Calculated properties

PdAuSn4 in P21/c, 119Sn Mössbauer spectrum | r2SCAN meta-GGA | mean isomer shift δ with respect to CaSnO3 or SnO2: 2.37 mm/s
ZrPd12Sn3 in No. 123, 119Sn Mössbauer spectrum | r2SCAN meta-GGA | mean isomer shift δ with respect to CaSnO3 or SnO2: 1.71 mm/s
Ba2In2Sn7 in No. 12, 119Sn Mössbauer spectrum | r2SCAN meta-GGA | mean isomer shift δ with respect to CaSnO3 or SnO2: 2.39 mm/s
AuSn3Se4 in No. 139, 119Sn Mössbauer spectrum | r2SCAN+rVV10 | mean isomer shift δ with respect to CaSnO3 or SnO2: 3.39 mm/s
Sr3Cu8Sn4 in No. 186, 119Sn Mössbauer spectrum | r2SCAN meta-GGA | mean isomer shift δ with respect to CaSnO3 or SnO2: 1.73 mm/s
Li4Sn3V5O16 in P1, 119Sn Mössbauer spectrum | r2SCAN meta-GGA | mean isomer shift δ with respect to CaSnO3 or SnO2: 0.31 mm/s
Y3Ag4Sn4 in No. 71, 119Sn Mössbauer spectrum | r2SCAN meta-GGA | mean isomer shift δ with respect to CaSnO3 or SnO2: 1.71 mm/s
Ti10CuSn7 in No. 162, 119Sn Mössbauer spectrum | r2SCAN meta-GGA | mean isomer shift δ with respect to CaSnO3 or SnO2: 1.73 mm/s